DFT results

Fe2CoNi (P4/mmm), (110) surface, 8.1 Å film; LDA; density of states within about 0.2 eV of the Fermi level 0.942 states/eV per atom; spin polarisation near the Fermi level -57.10 %; largest spin moment on one atom 2.798 μB
BaSeS$_3$ (#11); PBEsol; hole mass (harmonic mean over directions) 0.607 m_e